DFT results

Crystal; Space group; System; Method; Remark; Result
m-HfO₂; -; boron on the hafnium site, charge +1, spin 1, about C1 symmetry, nucleus: Hf with 7 O at 2.03 to 2.25 Å, 6.3 Å from the atom with the most spin; PBEsol on HSE06 geometries; "a lower, rearranged state exists; the isotropic part lacks core polarization"; "A_iso(¹⁷⁷Hf) 12.8 MHz; axial hyperfine constant b of hafnium-177 with A∥ = a + 2b 2.92 MHz"
amorphous InGaZnO₄ with a low mass density of 5.24 g cm⁻³; -; "O atom (bonded to 2 In and 1 Zn; 3.01 Å from the defect) at an O vacancy (charge +2; the missing O was bonded to 1 In, 1 Ga and 1 Zn; nearest metals In at 1.8 Å, Zn at 2.1 Å, Ga at 2.5 Å, Zn at 2.8 Å and Zn at 3.1 Å)"; LAK on r²SCAN geometries; "such values missed their lab check; a learned potential made the glass; includes a lasting rearrangement of the glass"; C_Q(¹⁷O) 5.59 MHz
quartz (SiO₂); No. 154; mercury on the silicon site, ground-state configuration in each charge state; HSE; "a doubtful state; depends on the cell's size; not checked against measurements"; "ΔE^f (q = 0, hydrostatic, ΔV/V_0 = -1.5%) 131 meV; ΔE^f (q = 0, hydrostatic, ΔV/V_0 = +1.5%) -126 meV; E_form(ε_biax = -2%) − E_form(ε_biax = 0), (001) plane, q = 0 421 meV; formation energy at -1% strain under [100] uniaxial stress relative to the unstrained crystal, charge state 0, energetically most favourable orientation 32 meV; formation energy at +1% strain under [100] uniaxial stress relative to the unstrained crystal, charge state 0, energetically most favourable orientation -146 meV"
gas-phase dissociative ionization e⁻ + Si(nBu)Cl3 → SiCl3⁺ + nBu + 2 e⁻; -; -; r²SCAN-D4//ωB97X-D3(BJ); not checked against measurements; E_th (thermochemical, 0 K) 11.52 eV